| Crystal | Symmetry | System | Functional | CBM depth below vacuum [eV] |
|---|---|---|---|---|
| Ba₂Si(101) slab | Pnma | outermost layer BaSi, subsurface Ba, from the bulk band edges | r2SCAN | 2.15 |
| In₂CuAgTe₄(101) slab | I4̄ | outermost layer Te, subsurface In, Te and In, from the bulk band edges | r2SCAN+rVV10 | 4.56 |
| V₆Fe₄Mn₃O₂₄(011̄) slab | P1̄ | outermost layer O, subsurface a half-occupied layer of Mn₂O₂ and VO₂, from the bulk band edges | r2SCAN+U | 5.15 |
| Be₃ZnKF₉(112̄0) slab | P6̄c2 | outermost layer a half-occupied layer of Be₂F₄, subsurface F, from the bulk band edges | HSE06 | 2.07 |
| sodalite-type Mg₄P₆N₁₂S(211) slab | - | outermost layer a half-occupied layer of N, subsurface 2 P, from the bulk band edges | r2SCAN | 1.81 |
| AlAgSeS(110) slab | Cc | outermost layer S, subsurface Al, from the bulk band edges | HSE06 | 4.00 |
| LiGe₂N₃(110) slab | Cmc2₁ | outermost layer LiGeN, subsurface N, from the bulk band edges | r2SCAN | 2.51 |
| Fe₂Sr₂OSe₂F₂(101) slab | I4/mmm | outermost layer FeO, subsurface Sr, from the bulk band edges | HSE06 | 1.25 |